{"formula": "monoclinic Al4N2PSb", "sg": "Pm", "case": "+1.5% uniaxial deformation along [001], cell otherwise fixed", "xc": "HSE06 hybrid DFT", "DOS within ~0.2 eV of EF [states/eV per atom]": 0.096}
{"formula": "tetragonal Al2ZnPtLa", "sg": "I4mm", "case": "keeping the SrPtZnAl2 lattice", "xc": "HSE06 hybrid DFT", "DOS within ~0.2 eV of EF [states/eV per atom]": 0.503}
{"formula": "Mo2GeSi3", "sg": "Pmm2", "case": "on the lattice of Ti2GeSi3", "xc": "DFT-LDA", "DOS within ~0.2 eV of EF [states/eV per atom]": 0.341}
{"formula": "hexagonal PdNbGe", "sg": "P-6m2", "xc": "HSE06 hybrid DFT", "DOS within ~0.2 eV of EF [states/eV per atom]": 0.561}
{"formula": "orthorhombic AlWO4", "sg": "Cmmm", "case": "(010)-plane biaxial strain: +2.4%", "xc": "DFT (PBEsol)", "DOS within ~0.2 eV of EF [states/eV per atom]": 0.229, "elastic strain energy [meV/atom]": 20.12, "half-trace of the in-plane stress tensor (compression negative) [GPa]": 12.83}
{"formula": "hexagonal CoRuTa", "sg": "P6_3/mmc", "xc": "DFT (PBEsol)", "DOS within ~0.2 eV of EF [states/eV per atom]": 0.657, "VRH shear modulus G [GPa]": 113.9, "isotropic Young's modulus in the Voigt–Reuss–Hill (VRH) scheme [GPa]": 301.3, "elastic stiffness c11 [GPa]": 488.1, "elastic stiffness c12 [GPa]": 206.4, "elastic stiffness c13 [GPa]": 165.4}
{"formula": "trigonal EuMg2As2", "sg": "P-3m1", "case": "(0001) biaxial strain, ε∥ = -1.5%, ε⊥ = 0", "xc": "DFT (PBEsol)", "DOS within ~0.2 eV of EF [states/eV per atom]": 1.018, "spin polarization near EF [%]": 98.34, "largest local magnetic moment (spin contribution) [Bohr magnetons]": 6.803, "elastic strain energy [meV/atom]": 4.753, "half-trace of the in-plane stress tensor (compression negative) [GPa]": -2.237}
{"formula": "orthorhombic NbTaAsP", "sg": "Pmm2", "case": "(001)-plane biaxial strain: -3%", "xc": "DFT (PBEsol)", "DOS within ~0.2 eV of EF [states/eV per atom]": 0.146, "elastic strain energy [meV/atom]": 35.29, "half-trace of the in-plane stress tensor (compression negative) [GPa]": -11.45}
{"formula": "orthorhombic Ga4Sr3", "sg": "Immm", "xc": "WC", "DOS within ~0.2 eV of EF [states/eV per atom]": 0.671}
{"formula": "HfTaV2Ge2", "sg": "P4mm", "xc": "r2SCAN meta-GGA", "DOS within ~0.2 eV of EF [states/eV per atom]": 0.357, "directionally averaged bare plasma frequency [eV]": 3.419, "ħω_p,ab [eV]": 3.837, "c-axis Drude plasma frequency [eV]": 2.369, "directionally averaged resistivity–mean free path product [10⁻¹⁶ Ω m²]": 19.95, "resistivity–mean free path product in the basal plane [10⁻¹⁶ Ω m²]": 16.12}
{"formula": "TiWNi2Zn2", "sg": "P-3m1", "xc": "MS0", "DOS within ~0.2 eV of EF [states/eV per atom]": 0.399}
{"formula": "trigonal Zr2SSeTe2", "sg": "P3m1", "case": "[11-20] axis strained uniaxially by -1%", "xc": "vdW-DF-cx", "DOS within ~0.2 eV of EF [states/eV per atom]": 0.236}
{"formula": "cubic AlBa3O", "sg": "Pm-3m", "xc": "DFT (PBEsol)", "DOS within ~0.2 eV of EF [states/eV per atom]": 0.943, "VRH shear modulus G [GPa]": 18.18, "isotropic Young's modulus in the Voigt–Reuss–Hill (VRH) scheme [GPa]": 46.88, "elastic stiffness c11 [GPa]": 59.88, "elastic stiffness c12 [GPa]": 25.72, "elastic stiffness c44 [GPa]": 18.95}
{"formula": "tetragonal CuMoCo", "sg": "P4/nmm", "xc": "DFT (PBEsol)", "DOS within ~0.2 eV of EF [states/eV per atom]": 0.777, "elastic stiffness c11 [GPa]": 258.8, "elastic stiffness c12 [GPa]": 263.0, "elastic stiffness c13 [GPa]": 163.7, "elastic stiffness c33 [GPa]": 329.0, "elastic stiffness c44 [GPa]": 86.55}
{"formula": "orthorhombic VTiGe", "sg": "Pmm2", "xc": "r2SCAN meta-GGA", "DOS within ~0.2 eV of EF [states/eV per atom]": 0.668, "directionally averaged resistivity–mean free path product [10⁻¹⁶ Ω m²]": 14.41}
{"formula": "tetragonal Ga2Ni2Ba", "sg": "I4/mmm", "xc": "vdW-DF-cx", "remark": "doubtful: it relaxed to a cell whose proportions differ from the given one's by over 8%", "DOS within ~0.2 eV of EF [states/eV per atom]": 0.701}
{"formula": "hexagonal GaNiMo", "sg": "P-62m", "xc": "HSE06 hybrid DFT", "DOS within ~0.2 eV of EF [states/eV per atom]": 0.850}
{"formula": "orthorhombic ordered PtSi0.25Ge0.75", "sg": "Pmm2", "xc": "SOGGA", "DOS within ~0.2 eV of EF [states/eV per atom]": 0.842}
{"formula": "MoTi2Al", "sg": "Fm-3m", "xc": "HSE06 hybrid DFT", "DOS within ~0.2 eV of EF [states/eV per atom]": 0.520, "average vF [10⁵ m/s]": 3.961}
{"formula": "rhombohedral Ga2Cu2O5", "sg": "R3m", "xc": "PBEsol+U", "DOS within ~0.2 eV of EF [states/eV per atom]": 0.285, "spin polarization near EF [%]": -96.78, "largest local magnetic moment (spin contribution) [Bohr magnetons]": 0.516}
{"formula": "orthorhombic NiZr3O", "sg": "Cmcm", "xc": "HISS", "DOS within ~0.2 eV of EF [states/eV per atom]": 0.436}
{"formula": "trigonal Sn2PtNi", "sg": "P-3m1", "xc": "DFT (PBEsol)", "DOS within ~0.2 eV of EF [states/eV per atom]": 0.431, "average vF [10⁵ m/s]": 8.247, "VRH shear modulus G [GPa]": 51.84, "isotropic Young's modulus in the Voigt–Reuss–Hill (VRH) scheme [GPa]": 138.0, "elastic stiffness c11 [GPa]": 179.6, "elastic stiffness c12 [GPa]": 118.2}
{"formula": "tetragonal Al2Ni3CuHf2", "sg": "P-4m2", "xc": "HSE06 hybrid DFT", "DOS within ~0.2 eV of EF [states/eV per atom]": 0.441}
{"formula": "tetragonal NiRh2Co", "sg": "I-4m2", "xc": "DFT-LDA", "DOS within ~0.2 eV of EF [states/eV per atom]": 1.845, "average vF [10⁵ m/s]": 2.346, "spin polarization near EF [%]": -8.07, "largest local magnetic moment (spin contribution) [Bohr magnetons]": 1.383}
{"formula": "tetragonal AlWNbTi", "sg": "P4mm", "xc": "r2SCAN meta-GGA", "DOS within ~0.2 eV of EF [states/eV per atom]": 0.530, "average vF [10⁵ m/s]": 2.757}
{"formula": "Y4SbS3", "sg": "Cmmm", "xc": "r2SCAN meta-GGA", "DOS within ~0.2 eV of EF [states/eV per atom]": 0.371}
{"formula": "orthorhombic Al2GaCo", "sg": "Cmcm", "xc": "BEEF-vdW", "DOS within ~0.2 eV of EF [states/eV per atom]": 0.398}
{"formula": "cubic InPt4Ba", "sg": "F-43m", "xc": "rSCAN", "DOS within ~0.2 eV of EF [states/eV per atom]": 0.300}
{"formula": "orthorhombic Mo2W", "sg": "Cmmm", "xc": "AM05", "DOS within ~0.2 eV of EF [states/eV per atom]": 0.552}
{"formula": "cubic CuAgLa2", "sg": "Fm-3m", "xc": "r2SCAN meta-GGA", "DOS within ~0.2 eV of EF [states/eV per atom]": 0.823, "average vF [10⁵ m/s]": 4.362}
{"formula": "cubic TaHf3O", "sg": "Pm-3m", "case": "[110] axis strained uniaxially by +3%", "xc": "HSE06 hybrid DFT", "DOS within ~0.2 eV of EF [states/eV per atom]": 0.358, "elastic strain energy [meV/atom]": 12.43, "longitudinal stress in uniaxial tension (+) or compression (−) [GPa]": 7.329}
{"formula": "CaLaAu4", "sg": "Imm2", "xc": "r2SCAN meta-GGA", "DOS within ~0.2 eV of EF [states/eV per atom]": 0.537}